LAK on r2SCAN geometries gives an O atom (bonded to 2 In and 1 Ga; 3.77 Å from the defect) at interstitial H (charge -1; as H on metal; nearest metals In at 1.7 Å, Ga at 1.9 Å, Ga at 2.9 Å, In at 3.4 Å and In at 3.5 Å) in amorphous InGaZnO₄ (remark: such values missed their lab check; a learned potential made the glass; usually not the lowest form at this charge) a C_Q(¹⁷O) of 5.92 MHz.